formula & space group & system & method & remark & result & observed \\
\hline
orthorhombic TaTiSi$_4$ (110) surface & F222, orthorhombic & film thickness 8.3 Å & DFT (PBE) & - & WF 4.21 eV & - \\
tetragonal Zr$_2$Au & I4/mmm, tetragonal & - & DFT-LDA & - & lattice constant a 3.246 Å; c-axis length 11.43 Å; volumetric mass density 10.47 g/cm3; mean nearest-neighbor separation 2.932 Å; minimum interatomic distance 2.932 Å & a = 3.28, c = 11.6 Å (C11b) \\
cubic Bi$_3$Sr$_4$ & I$\bar{4}$3d, cubic & - & DFT (PBE) & doubtful & D(E) averaged from about 0.4 eV below to about 0.4 eV above E$_F$ 0.514 states/eV per atom & - \\
rhombohedral Al$_4$Co (10$\bar{1}$1) surface & R$\bar{3}$m, rhombohedral & film thickness 9.8 Å & DFT (PBE) & - & surface formation energy 1.10 J m-2 & - \\
rock-salt BaS (110) surface & - & film thickness 11.4 Å & PET-MAD-S 1.6 (machine-learned potential) & - & surface formation energy 0.77 J m-2 & - \\
tetragonal Ti$_2$CaSrO$_6$ & I$\bar{4}$2m, tetragonal & La incorporated on the Sr sublattice, site fraction 1/4 & r²SCAN+D3(BJ) & - & ΔE$_{sub}$ -1.05 eV & - \\
TiTaCo6 & P4/mmm & - & DFT (PBE) & - & lattice constant a 3.627 Å; c-axis length 7.226 Å; volumetric mass density 10.18 g/cm3; mean nearest-neighbor separation 2.544 Å; mean bond length at the Ta site for 12-fold coordination 2.577 Å & - \\
monoclinic AlInCu$_2$O$_4$ (010) surface & C2/m, monoclinic & film thickness 7.7 Å & WC & - & CBM depth below vacuum 4.50 eV & - \\
orthorhombic ReMo$_3$S$_8$ & Pmm2, orthorhombic & neutral S vacancy (site 4 of 4), 24-atom supercell & TPSS & - & D(E) averaged from about 0.4 eV below to about 0.4 eV above E$_F$ 0.215 states/eV per atom & - \\
rhombohedral ZrTiCN & R3m, rhombohedral & - & WC & - & D(E) averaged from about 0.4 eV below to about 0.4 eV above E$_F$ 0.300 states/eV per atom & - \\
rhombohedral ReW$_4$ (0001) surface & R$\bar{3}$m, rhombohedral & film thickness 13.6 Å & DFT (PBEsol) & - & WF 4.06 eV & - \\
monoclinic Pt$_2$GeSi & P2$_1$, monoclinic & - & PET-MAD-S 1.6 (machine-learned potential) & doubtful & softest optical mode frequency at q = 0 (negative if unstable) 47.85 cm^-1 & - \\
orthorhombic AlGa$_2$As$_3$ & Cmc2$_1$, orthorhombic & - & DFT (PBEsol) & - & V/N 23.0 Å^3/atom & - \\
CoV2O6 & C2/m & Mo substituting for V, 1 in 6 & PBEsol+U & - & total magnetization of the cell 8 μB; maximum local spin moment 2.628 μB & - \\
Pd2Au & Immm & neutral Au vacancy, 27-atom cell, Au-rich & rev-vdW-DF2 & doubtful: it includes the strain energy of another functional's geometry & E$_{form}$ 1.32 eV & - \\
rhombohedral HgMnTe$_2$ (11$\bar{2}$0) surface & R3m, rhombohedral & film thickness 9.1 Å & DFT (PBEsol) & not the ground state; doubtful & D(E) averaged from about 0.2 eV below to about 0.2 eV above E$_F$ 0.088 states/eV per atom; electron spin polarization in an energy window around E$_F$ -31.34 % & - \\